DFT results

Task: estimate the optB88-vdW result for Hg<sub>7</sub>Se<sub>5</sub>Te<sub>2</sub> (R-3m) (remark: doubtful: it includes the strain energy of another functional's geometry).
Answer: formation energy -0.03 eV per atom

Task: estimate the PBEsol result for the barium lead telluride BaPb<sub>2</sub>Te<sub>3</sub> (P-3m1) (remark: without LO-TO splitting).
Answer: highest zone-center phonon 120 cm⁻¹

Task: estimate the PET-OMat-S (machine-learned potential) result for the Ba-Pt-Cd compound BaPt<sub>4</sub>Cd (F-43m) (same cell size and shape as BaPt<sub>4</sub>In) (remark: without LO-TO splitting).
Answer: highest zone-center phonon 180 cm⁻¹

Q: What does r²SCAN give for K<sub>2</sub>Rb<sub>2</sub>SSe (P4mm)?
A: The electron effective mass is 0.33 electron masses.

Task: estimate the r²SCAN result for the lead telluride Pb<sub>2</sub>Te<sub>3</sub> (R-3m).
Answer: density of states within about 0.2 eV of the Fermi level 0.772 states/eV per atom

Task: estimate the BEEF-vdW result for zinc-blende NiN (remark: without LO-TO splitting).
Answer: highest zone-center phonon 501 cm⁻¹

Q: What does r²SCAN give for B3 BeS?
A: The volume is 14.4 Å³ per atom.

Q: What does PBEsol give for the tantalum niobium carbide TaNb<sub>2</sub>C<sub>3</sub> (P4/nmm)?
A: The volume is 11.0 Å³ per atom.